Simulation summary

Q: What does r2SCAN + Landauer transport give for sulfur at a Σ19 [1-10](116) symmetrical tilt grain boundary in body-centered cubic molybdenum (interstitial site, solute coverage 1.63 atoms/nm²) (remark: this method missed its lab check on pure metals' clean boundaries; may not be converged)?
A: The ΔRA relative to the clean boundary is 0.070 fΩ m², the specific resistance is 0.921 fΩ m², the average probability of electron reflection is 53.2 % and the Landauer conductance per unit area is 0.5776 ×10¹⁵ S/m².

Q: What does LDA + Landauer transport give for Mn at the Σ9 (221)[1-10] symmetric tilt grain boundary in fcc Cu (substituting for Cu, 5.21 solute atoms per nm²) (remark: the same calculation in r2SCAN missed its lab check on pure metals' clean boundaries; what a magnetic solute adds depends strongly on the functional; may not be converged)?
A: The ΔRA relative to the clean boundary is 0.155 fΩ m², the specific resistance is 0.398 fΩ m², the average probability of electron reflection is 31.2 % and the Landauer conductance per unit area is 0.7849 ×10¹⁵ S/m².

Q: What does LAK + Landauer transport give for C guest atoms at the symmetric (10-13)[1-210] tilt boundary of hcp Ru (interstitial site, solute coverage 2.25 atoms/nm²) (remark: the same calculation in r2SCAN missed its lab check on pure metals' clean boundaries; may not be converged)?
A: The ΔRA relative to the clean boundary is 0.027 fΩ m², the specific resistance is 0.346 fΩ m², the average probability of electron reflection is 37.9 % and the Landauer conductance per unit area is 1.096 ×10¹⁵ S/m².

Task: estimate the LAK + Landauer transport result for titanium on the Ni sublattice at the Σ3 (112)[1-10] symmetric tilt grain boundary in NiAl with the CsCl structure (areal solute density 4.98 atoms/nm²) (remark: the same calculation in r2SCAN missed its lab check on pure metals' clean boundaries; may not be converged).
Answer: ΔRA relative to the clean boundary 1.09 fΩ m², specific resistance 1.40 fΩ m², average probability of electron reflection 59.4 % and Landauer conductance per unit area 0.4249 ×10¹⁵ S/m²